Simulation summary

Within r2SCAN with semicore states, a Ga atom (bonded to 4 O at 1.82 to 1.91 Å) in amorphous gallium-zinc oxide (5:1 Ga:Zn) (defect-free quenched configuration #8) (remark: such values missed their lab check; a learned potential made the glass) is found to have a ⁷¹Ga C_Q of 22.7 MHz.
Within LAK on r2SCAN geometries, a Ga atom (with a share of the trapped electrons; neighbours O at 1.86, 1.90 and 1.98 Å; nearest metal Ga at 2.37 Å; 1.72 Å from the defect) at an O vacancy holding one H (charge -1; as H on metal; the missing O was bonded to 3 Ga; nearest metals Ga at 1.7 Å, Ga at 1.7 Å, Ga at 1.7 Å, Ga at 3.5 Å and Ga at 3.7 Å) in amorphous In-Ga-Zn oxide (In:Ga:Zn = 1:4:1) (remark: such values missed their lab check; a learned potential made the glass; metals trap two of the electrons, and in HSE06 such forms are almost never as stable as charge +1; the sign means little, as η is near 1) is found to have a ⁷¹Ga C_Q of -32.2 MHz and a quadrupolar asymmetry of 0.87.
A Ga atom (bonded to 4 O; 3.30 Å from the defect) at an O vacancy (charge +2; the missing O was bonded to 3 Ga; nearest metals Ga at 2.7 Å, Ga at 2.7 Å, Ga at 3.3 Å, Zn at 3.3 Å and Ga at 3.3 Å) in amorphous Ga-Zn oxide (Ga:Zn = 2:1) was studied in LAK on r2SCAN geometries (remark: such values missed their lab check; a learned potential made the glass), where its ⁷¹Ga C_Q equals -19.7 MHz.
Within HSE06 on r2SCAN geometries, a Ga atom (bonded to 4 O; 2.91 Å from the defect) at an O vacancy holding two H (charge 0; as two H on metals; the missing O was bonded to 2 Ga and 1 Zn; nearest metals Ga at 1.8 Å, Ga at 1.9 Å, Zn at 2.4 Å, Zn at 2.6 Å and Ga at 3.4 Å) in amorphous Ga-Zn oxide (Ga:Zn = 1:1) (remark: such values missed their lab check; a learned potential made the glass; includes a lasting rearrangement of the glass) is found to have a ⁷¹Ga C_Q of -16.9 MHz.
A Ga atom (bonded to 5 O; 3.10 Å from the defect) at an O vacancy with one H 3.0 Å away (charge -1; as H on metal; the missing O was bonded to 3 Ga; the metals nearest to the vacant site are Ga at 1.4 Å, Ga at 1.7 Å, Ga at 2.2 Å, Ga at 3.5 Å and Ga at 3.5 Å) in amorphous In-Ga oxide (In:Ga = 1:5) was studied in LAK on r2SCAN geometries (remark: such values missed their lab check; a learned potential made the glass; metals trap two of the electrons, and in HSE06 such forms are almost never as stable as charge +1; includes a lasting rearrangement of the glass), where its ⁷¹Ga C_Q equals 9.0 MHz.
A Ga atom (bonded to 5 O; 3.48 Å from the defect) at interstitial H (charge -1; as a hydroxyl; nearest metals Ga at 2.3 Å, Ga at 2.5 Å, Ga at 2.7 Å, Ga at 2.8 Å and Ga at 3.0 Å) in glassy Ga$_{2}$O$_{3}$ was studied in DFT (r2SCAN) (remark: such values missed their lab check; a learned potential made the glass; metals trap two of the electrons; includes a lasting rearrangement of the glass), where its ⁷¹Ga C_Q equals -12.1 MHz and its quadrupolar asymmetry equals 0.29.
Within LAK on r2SCAN geometries, a Ga atom (bonded to 6 O; 3.85 Å from the defect) at an O vacancy holding one H (charge -1; as H on metal; the missing O was bonded to 2 In and 1 Ga; nearest metals In at 1.6 Å, Ga at 1.8 Å, In at 2.5 Å, Ga at 3.1 Å and Ga at 3.3 Å) in amorphous In-Ga oxide (In:Ga = 1:2) (remark: such values missed their lab check; a learned potential made the glass; metals trap two of the electrons, and in HSE06 such forms are almost never as stable as charge +1) is found to have a ⁷¹Ga C_Q of 15.8 MHz.
Within DFT (r2SCAN), a Ga atom (neighbours O at 1.83, 1.84 and 1.95 Å; H at 1.52 Å; nearest metal In at 3.11 Å; 1.52 Å from the defect) at an O vacancy holding two H (charge 0; as two H on metals; the missing O was bonded to 2 In and 2 Ga; nearest metals Ga at 2.2 Å, In at 2.3 Å, In at 2.4 Å, Ga at 2.5 Å and In at 3.4 Å) in amorphous In-Ga-Zn oxide (In:Ga:Zn = 2:3:1) (remark: such values missed their lab check; a learned potential made the glass; the sign means little, as η is near 1) is found to have a ⁷¹Ga C_Q of 28.3 MHz and a quadrupolar asymmetry of 0.91.